* Mn (R-3m): MEAM (force field) (remark: without LO-TO splitting) maximum zone-center phonon frequency (no LO-TO splitting) 212 cm-1
* orthorhombic Ni₂Nb (Cmcm), +1.6% equibiaxial strain in (001): PBEsol (remark: without LO-TO splitting) maximum zone-center phonon frequency (no LO-TO splitting) 242 cm-1
* monoclinic TeSe₂ (C2), P = 2 GPa: PBEsol on HSE06 bands with spin–orbit coupling isotropically averaged electron mobility μe at room temperature 1997 cm² V⁻¹ s⁻¹, directionally averaged hole mobility at room temperature 571.7 cm² V⁻¹ s⁻¹
* monoclinic LuAc₃O₆ (Cm): PBEsol arithmetic mean of the Voigt and Reuss shear moduli 35.81 GPa, Young's modulus (Voigt–Reuss–Hill average) 94.70 GPa, highest Γ-point phonon frequency of the simulation cell 533.5 cm-1, excess enthalpy over a mechanical mixture of P3̄m1 Ac₂O₃ and P3̄m1 Lu₂O₃ 49.70 meV/atom, ν_VRH 0.322, polycrystalline longitudinal sound velocity 3.809 km/s
* Al2TeS (C2/m): PET-MAD-S 1.6+D3(BJ) (machine-learned potential) arithmetic mean of the Voigt and Reuss shear moduli 16.85 GPa, Young's modulus (Voigt–Reuss–Hill average) 42.61 GPa, highest Γ-point phonon frequency of the simulation cell 438.5 cm-1, excess enthalpy over a mechanical mixture of P3̄m1 AlTe and P3̄m1 AlS 46.36 meV/atom, ν_VRH 0.264
* trigonal Al₃N₂P (P3m1): HISS incompressibility 155 GPa
* trigonal AlB₂P₃ (P3m1), P = 5 GPa: LDA calculated bandgap energy 0.00 eV
* tetragonal AgPtHf₄ (P4/mmm): MACE-MPA-0 (machine-learned potential) E_f -0.44 eV/atom
* tetragonal RuO₄ (ruthenium(VIII) oxide) (I4̄2m), P = 3 GPa: HSE06+D3 (remark: without LO-TO splitting) maximum zone-center phonon frequency (no LO-TO splitting) 1013 cm-1
* tetragonal ordered Cs₀.₅Na₀.₅MgSb₀.₂₅As₀.₇₅ (I4mm): B1WC calculated minimum direct band gap 1.644 eV
* hexagonal AlAgZr (P6̄m2), -0.75% [0001] uniaxial strain: SOGGA (remark: without LO-TO splitting) maximum zone-center phonon frequency (no LO-TO splitting) 317 cm-1
* Sn3O4 (P21/c): M06-HF calculated minimum direct band gap 8.667 eV
* orthorhombic IrCoBaAs₂ (F222): HSE06 mean density of states in a window of roughly ±0.4 eV centred on EF 0.365 states/eV per atom, excess enthalpy over a mechanical mixture of I4/mmm BaIr₂As₂ and I4/mmm BaCo₂As₂ -4.093 meV/atom
* tetragonal HgF (mercury(I) fluoride) (I4/mmm), P = 2 GPa: LDA (remark: doubtful: it relaxed to a cell whose proportions differ from the given one's by over 8%; without LO-TO splitting) maximum zone-center phonon frequency (no LO-TO splitting) 332 cm-1
* rhombohedral ordered Sn₀.₂Si₀.₃Ge₀.₅ (R3m): LDA E_f 0.08 eV/atom
* orthorhombic In₄GaP₃Bi₂ (Imm2): WC mean density of states in a window of roughly ±0.2 eV centred on EF 0.086 states/eV per atom
* monoclinic In₂SSe₂ (Cm): TM E_f -0.54 eV/atom
* tetragonal Zn₃RuY₄ (P4/mmm): r2SCAN E_f -0.41 eV/atom
* trigonal ordered CdS₀.₃₇₅Se₀.₁₂₅Te₀.₅ (P3m1): PET-OMat-S (machine-learned potential) (remark: without LO-TO splitting) maximum zone-center phonon frequency (no LO-TO splitting) 263 cm-1
* monoclinic GeSe₂O₈ (C2/m): DSH+SOC calculated bandgap energy 7.19 eV
* monoclinic Al₃Sb₂As (Cm): optPBE-vdW harmonic mean of the directional hole effective masses 0.206 m_e
* tetragonal Al₂ScLa (P4/mmm): PBEsol elastic stiffness constant C13 52.36 GPa, elastic stiffness constant C33 106.1 GPa, elastic stiffness constant C44 64.04 GPa, orientationally averaged unscreened plasma frequency 3.691 eV, unscreened plasma energy in the basal plane 3.871 eV, intraband plasma energy for polarisation parallel to the c axis 3.303 eV
* tetragonal Mg₄BaGe₃ (P4/mmm): PET-OMAD-S (machine-learned potential) average volume per atom 23.1 Å3/atom
* tetragonal AgInTe₂ (silver indium ditelluride) (I4̄2d), +1.5% [110] uniaxial strain: PBEsol elastic strain energy 0.922 meV/atom, uniaxial stress (+ tensile, − compressive) 0.597 GPa
* β-cristobalite silicon dioxide (I4̄2d), strained +3% in shear between [110] and [001]: N12 lowest q = 0 optical phonon frequency ν_opt (minus sign if imaginary) 52.59 cm-1
* rhombohedral ordered Sc₀.₄In₀.₄Al₀.₂N (R3̄m): PBEsol incompressibility 206 GPa
* orthorhombic ordered InP₀.₂₅As₀.₂₅Sb₀.₅ (Pmm2): r2SCANh calculated minimum direct band gap 0.483 eV
* SbSe2 (C2/m): rev-vdW-DF2 E_f -0.18 eV/atom
* tetragonal Al₂PtMo₅ (P4̄m2): HSE06 mean density of states in a window of roughly ±0.2 eV centred on EF 0.507 states/eV per atom
* tetragonal RhMoHfTa (P4mm), at the lattice parameters of TaNbMoRh: SCAN (remark: doubtful) mean Fermi velocity ⟨vF⟩ 3.482 10⁵ m/s
* Rb2NbCl3F (Immm): MACE-MPA-0 (machine-learned potential) (remark: without LO-TO splitting) maximum zone-center phonon frequency (no LO-TO splitting) 334 cm-1
* rhombohedral In₂Sc₂O (R3̄m): r2SCAN+rVV10 E_f -1.49 eV/atom